AsGa in F-43m, As substituting for Ga at the Ga-core 60° perfect dislocation, Burgers vector 1/2⟨110⟩, line along ⟨110⟩, glide plane (111), core structure: glide set, with a 5/7 ring and a single period, one defect per 16.0 Å of line / HSE06 on r²SCAN geometries (remark: the same calculation in r2SCAN missed its lab check in Si) / defect–dislocation interaction energy at E_F = E_g/2 above the VBM, attraction counted as positive, charge 0 at the core and +1 in bulk: 2.39 eV / segregation energy to the dislocation for charge state 0, sign chosen so that positive means attraction: 2.56 eV
CSi in P6_3mc, interstitial Li atom at the C-type core of the Frank partial of vacancy character, 4H polytype, b = 1/4[0001], ξ along ⟨11-20⟩, faulted (0001) plane, lowest-energy core among those searched, 12.3 Å line length per defect / HSE06 on r²SCAN geometries (remark: the same calculation in r2SCAN missed its lab check in Si) / binding energy to the dislocation (positive = attractive) at a Fermi level 0.74 eV above the VBM: 1.04 eV / binding energy to the dislocation (positive = attractive) at a Fermi level 2.27 eV above the VBM: 2.30 eV
Si in Fd-3m, B substituting for Si at the vacancy-type Frank partial dislocation, Burgers vector 1/3⟨111⟩, line along ⟨110⟩, fault plane (111), core structure: 5/7 ring, with every atom fourfold, one defect per 15.4 Å of line / dielectric-dependent r²SCAN hybrid on r²SCAN geometries (remark: the same calculation in r2SCAN missed its lab check) / segregation energy to the dislocation for charge state -1, sign chosen so that positive means attraction: 0.75 eV
InP in F-43m, O substituting for P at the In core of the full 60° dislocation, Burgers vector 1/2⟨110⟩, line along ⟨110⟩, glide plane (111), core structure: glide set, with a 5/7 ring and a single period, one defect per 16.7 Å of line / HSE06 on r²SCAN geometries (remark: the same calculation in r2SCAN missed its lab check in Si; includes the potential of a charged line, which depends on the cell) / segregation energy to the dislocation for charge state +1, sign chosen so that positive means attraction: 0.79 eV
Ta in Im-3m, niobium replacing tantalum at the pure screw (1/2)⟨111⟩ dislocation, b = 1/2⟨111⟩, ξ ∥ ⟨111⟩, defect repeated periodically every 8.5 Å along the line / PBEsol (remark: the same calculation in r2SCAN missed its lab check; only the best place tried, as it's hardly bound or is repelled) / binding energy to the dislocation (positive = attractive): 0.02 eV
GaP in F-43m, Ni_i at the 30° Ga-core Shockley partial, Burgers vector 1/6⟨112⟩, line along ⟨110⟩, glide plane (111), core structure: glide set, with its core atoms paired along the line, one defect per 15.4 Å of line / r2SCAN (remark: this method missed its lab check in Si) / segregation energy to the dislocation for charge state 0, sign chosen so that positive means attraction: 0.61 eV / segregation energy to the dislocation for charge state +1, sign chosen so that positive means attraction: 0.72 eV
Ge in Fd-3m, substitutional As on the Ge site at a perfect screw dislocation, Burgers vector 1/2⟨110⟩, line along ⟨110⟩, core structure: glide set, reconstructed with a double period, one defect per 16.1 Å of line / r2SCAN (remark: this method missed its lab check in Si; the clean core has a lower form, which was corrected for; the clean dislocation would itself be charged) / E_bind to the dislocation, positive when bound, E_F at 48% of E_g from the valence band maximum, q_core = 0 and q_bulk = +1: 0.23 eV
AlN in P6_3mc, Sc substituting for Al at a c-type threading screw dislocation (TSD), pure screw, b = [0001] along its own line, minimum-energy core found, single defect in a cell 10.0 Å long along the line / r2SCAN (remark: this method missed its lab check in Si) / segregation energy to the dislocation for charge state 0, sign chosen so that positive means attraction: 2.50 eV
AlAs in F-43m, Si on Al's site at the Al core of the 90° Shockley partial, Burgers vector 1/6⟨112⟩, line along ⟨110⟩, glide plane (111), core structure: glide set, with the double-period reconstruction, one defect per 16.1 Å of line / r2SCAN (remark: this method missed its lab check in Si; includes the potential of a charged line, which depends on the cell) / segregation energy to the dislocation for charge state +1, sign chosen so that positive means attraction: 1.20 eV